Calculations on a (100) slab of monoclinic ZrTiGeSi3 in C2 (8.7 Å slab) with DFT-PBEsol yield a calculated bandgap of 0.0 eV. With DFT-HSE06, we obtain for a (110) slab of monoclinic In2Te in C2/m (12.4 Å slab) (remark: doubtful: it includes the strain energy of another functional's geometry) a surface energy of 0.3 J m-2. Calculations on a Pb substitutional on vanadium in fergusonite YVO4 (sublattice concentration 1/4) with TASK yield a net spin magnetisation per cell of 1 μB and a maximum local spin moment of 0.184 μB. With rVV10, we obtain for orthorhombic Se in P2_12_12_1 a calculated largest energy gap near the Fermi level of 1.128 eV and a calculated E_LUMO − E_HOMO of 1.128 eV. In experiments on Se (hexagonal, P3121), the band gap is 1.79 eV (polycrystal, 298 K, indirect, from fit to absorption edge, photovoltaic absorption edge). With SOGGA, we obtain for monoclinic La4As3Se in P2/c a DOS within ~0.4 eV of EF of 0.286 states/eV per atom. With vdW-DF-cx, we obtain for rhombohedral Cu2SnCl6 in R-3 a lowest q = 0 optical phonon frequency ν_opt (minus sign if imaginary) of 30.65 cm^-1. With PBEsol+SOC, we obtain for hexagonal EuHgPb in P6_3mc (remark: doubtful: the average over energy may be far from the value at the Fermi level itself, and can even change the other way) a DOS within ~0.2 eV of EF of 1.391 states/eV per atom. With DFT-r2SCAN, we obtain for SrCaAg2O4 in P-1 a theoretical density of 5.867 g cm⁻³, an average nearest-neighbor distance of 2.166 Å, an a-axis length of 3.491 Å, a b-axis lattice constant of 5.813 Å, a unit cell dimension c of 5.927 Å and a mean interatomic distance between strontium and its 6 nearest neighbouring atoms of 2.540 Å. Calculations on a (001) slab of triclinic H2InPO5 in P-1 (13.0 Å slab) with WC (remark: doubtful: it includes the strain energy of another functional's geometry) yield a surface energy of 0.5 J m-2. Calculations on a (110) slab of tetragonal MgTa4Rh5 in P4/mmm (8.2 Å slab) with MS-PBEl yield a calculated bandgap of 0.0 eV. Calculations on orthorhombic InScO2 in Ima2 with DFT-HSE06 yield an a-axis length of 6.015 Å, a b-axis lattice constant of 8.343 Å, a unit cell dimension c of 5.426 Å, a theoretical density of 4.678 g cm⁻³, an average nearest-neighbor distance of 2.100 Å and a mean interatomic distance between indium and its 3 nearest neighbouring atoms of 2.444 Å. Calculations on orthorhombic Sr2CdBi2 in Cmc2_1 with DFT-HSE06 yield a calculated bandgap of 0.5 eV. Calculations on the (100) surface of CaFeNiAs2 in I-4m2 (7.9 Å film) with WC (remark: not the ground state) yield a magnetization M of 0.5 μ_B/atom. Calculations on the (001) surface of Sr2Pd2In3 in C2/m (7.0 Å film) with DFT-PBEsol yield a calculated bandgap of 0.0 eV. Calculations on a (101) slab of tetragonal Pd3Al in I4/mcm (4.4 Å slab) with DFT-HSE06 yield a work function of 4.9 eV. Calculations on a 2D form of monoclinic AlTe in C2/m (layer number N = 1) with DFT (LDA) yield an ionisation energy of 5.2 eV. With r2SCAN+D3(BJ)-ATM, we obtain for tetragonal ZrAu4 in I4/mmm (remark: doubtful: a reported test of magnetic order or of stability may not show what is said of it) a DOS within ~0.4 eV of EF of 0.468 states/eV per atom. With HSE06+D3(BJ), we obtain for Pt substituting for As (6-fold site) in α-As2Te3 in C2/m (1 in 12) a calculated largest energy gap near the Fermi level of 0.754 eV and a calculated E_LUMO − E_HOMO of 0.000 eV. Measurements on undoped As2Te3 (monoclinic, C2/m) find a band gap of 1.0 eV (0 K). Calculations on a Pb substitutional on Ga in monoclinic Y3Pd4Ga4 in C2/m (sublattice concentration 1/12) with DFT-PBEsol yield an energy of substitution of 1.0 eV. Calculations on a (110) slab of tetragonal TaCoAl2 in P4/mmm (6.0 Å slab) with DFT-PBEsol (remark: doubtful) yield a spin polarization ratio near the Fermi energy of -3.73 %. With DFT-r2SCAN, we obtain for monoclinic Hg2MgZn3SSe5 in Cm a CBM effective mass of 0.11 m_0. With r2SCAN+rVV10, we obtain for a P substitutional on Te (next to 3 Ti) in trigonal TiMnTe4 in P-3m1 (sublattice concentration 1/16) a DOS within ~0.4 eV of EF of 0.388 states/eV per atom, a spin polarization ratio near the Fermi energy of 38.08 %, a net spin magnetisation per cell of 11.79 μB and a maximum local spin moment of 3.667 μB. With DFT-r2SCAN, we obtain for a (100) slab of tetragonal HfPdCuSi2 in I-4m2 (3.8 Å slab) a work function of 4.2 eV. With optB88-vdW, we obtain for a Sn substitutional on In (next to 1 In and 3 S) in monoclinic In3GaSeS3 in Pm (sublattice concentration 1/12) (remark: doubtful: it includes the strain energy of another functional's geometry) an energy of substitution of 0.8 eV.